According to PET-OMat-S (machine-learned potential), a neutral vacant tellurium site in MnTe2 (manganese telluride) (#63) (24-atom cell, Te-rich) (remark: doubtful: it includes the strain energy of another functional's geometry) has an E_f of 0.4 eV.